Calculated properties

crystal & space group & system & theory & result \\
\hline
CH2ClI & Pna21 & +1% biaxial strain in the (001) plane & HSE06+D3(BJ) & calculated minimum direct band gap 4.738 eV; hole conductivity effective mass (directional harmonic mean) 2.685 m_e \\
C$_8$H$_{26}$Al$_2$N$_4$ & #2 & under 4.5 GPa & rVV10 & calculated minimum direct band gap 3.797 eV \\
BaBrLaO$_2$ & #107 & lattice parameters set to LaPbO$_2$Br values & DFT-HSE06 & calculated minimum direct band gap 4.899 eV \\
CaCl$_6$In$_2$Sr & #146 & - & DFT-PBEsol & calculated minimum direct band gap 3.671 eV \\
FPS$_3$ & #7 & biaxial ε$_∥$ = +1.2%, (100) plane & revPBE0 & calculated minimum direct band gap 4.226 eV \\
Br$_2$I$_2$Li$_2$Zn & #1 & +1% axial strain in the [010] direction & DFT-PBEsol & calculated minimum direct band gap 3.378 eV \\
Li$_2$SeTa$_2$Te$_3$ & #156 & under 4 GPa & DFT-r2SCAN & calculated minimum direct band gap 0.960 eV \\
Ge$_2$Se$_8$SiSn & #81 & biaxial ε$_∥$ = +0.5%, (100) plane & HSE12 & calculated minimum direct band gap 3.026 eV \\